First-principles data

| compound | space group | case | method | result | measured |
|---|---|---|---|---|---|
| Na3LuBr6 | P2_1/c, No. 14 | - | r²SCAN+rVV10 | cell volume per atom 28.0 Å³/atom | - |
| Tl3Au4Te3 | P-1, No. 2 | - | r²SCAN+rVV10 | net magnetic moment μ 0.00 μB/atom | - |
| Na2Fe5O8 | P2/m, No. 10 | - | r2SCAN | theoretical band gap E_g 0.00 eV | - |
| RbCrF3 | P3121 | - | r2SCAN | net magnetic moment μ 0.80 μB/atom | - |
| SrNb2O6 | Pmm2 | - | r2SCAN | D_calc 4.89 g/cm3; decomposition energy (negative if stable) 66 meV per atom; cohesive energy per atom 6.59 eV atom⁻¹ | SrNb2O6 (monoclinic, P21/c): density = 5.11 g/cm³ (298 K) |
| BaMnO2 | I-42d, No. 122 | - | r2SCAN | E_f -2.31 eV atom⁻¹ | - |
| Li3Co2(PO4)(P2O7) | C2, No. 5 | element: Li | r²SCAN+U | energy above the convex hull with all lithium removed 89 meV per atom | - |
| CdAu2O2 | C2/c | - | HSE06 | theoretical minimum direct band gap 0.51 eV | - |
| cesium manganese tribromide | P6_3/mmc, No. 194 | - | r2SCAN | net magnetic moment μ 0.00 μB/atom | - |
| Sr3CrO5 | P63mc | - | r²SCAN+U | E_f -2.83 eV atom⁻¹ | - |
| lithium hexafluoroantimonate(V) | R-3, No. 148 | - | r²SCAN+rVV10 | E_f -2.78 eV atom⁻¹ | - |
| Ni2Be2Cd | I4/mmm, No. 139 | spin-unpolarized | r2SCAN | cell volume per atom 11.0 Å³/atom | - |
| Na(PF6)Ar | F-43m, No. 216 | - | PBE | D_calc 2.25 g/cm3; decomposition energy (negative if stable) 69 meV per atom; cohesive energy per atom 3.63 eV atom⁻¹ | - |
| CsK2As7 | P-1 | - | r2SCAN | D_calc 3.54 g/cm3; cohesive energy per atom 2.72 eV atom⁻¹ | - |
| Na2HgS2 | C2/m, No. 12 | - | r2SCAN | cell volume per atom 25.2 Å³/atom | - |
| cesium hexachlororuthenate | Fm-3m, No. 225 | - | r²SCAN+rVV10 | E_f -1.62 eV atom⁻¹ | - |